Calculated properties

Within r2SCAN meta-GGA, Al5 Cr2 V2 (Immm, no. 71) (remark: doubtful: the cell and its end members may not have kept one structure) is found to have an energy relative to the composition-weighted average of V4Al5 and Cr4Al5 in their I4/mmm forms of -56.24 meV per atom.
Within PET-OMat-S (machine-learned potential), Fe1 Ge2 In3 Sc3 (P-62m, no. 189) is found to have a mean atomic volume of 19.7 Å³/atom.
Mn1 Nb4 Ta3 (P4/mmm, no. 123) was studied in r2SCAN meta-GGA (remark: doubtful: a missing or small moment may come from starting with too little spin, or none), where its ΔHf equals 0.04 eV per atom.
Zn substituting for Ag in Ag4Al (C2/m) (1 in 24) was studied in SevenNet-0 (machine-learned potential), where its ΔE_sub equals -0.10 eV.